Calculated properties

monoclinic HfO₂ [P2₁/c, No. 14], substitutional molybdenum impurity at the hafnium site, charge -3, spin 1/2, about C1 symmetry, nucleus: Mo with 5 O at 2.04 to 2.27 Å and 1 Hf at 2.74 Å, part of the defect and with the most spin by HSE06 (remark: transition-metal guests' couplings missed their lab check; this charge is never the stable one; the orbital term is left out, and may be large) -> principal value of A(⁹⁵Mo) smallest in magnitude 70.6 MHz, intermediate-magnitude principal value of the ⁹⁵Mo hyperfine tensor 109 MHz, ⁹⁵Mo principal hyperfine coupling constant of largest magnitude 160 MHz, core contribution to the Fermi contact term of ⁹⁵Mo 19.9 MHz